Simulation summary

Compound; Symmetry; Functional; Lowest optical phonon frequency at Γ (imaginary shown as negative) [cm⁻¹]
Mg2PtPd3; Cmmm; PBEsol; 104.4
Al₂Zn₂Mg₇; C2/m; PBEsol; 68.50